DFT results

RuNiSnSi [Pmn21], +2.4% biaxial strain in the (100) plane | PET-MAD-S 1.6 (machine-learned potential) | volume: 15.9 Å^3/atom
Ti2TaVSi4 [Pmmm], +2.4% uniaxial strain along [100] | RPBE | density of states N(E) averaged over approximately E_F ± 0.2 eV: 0.595 states/eV per atom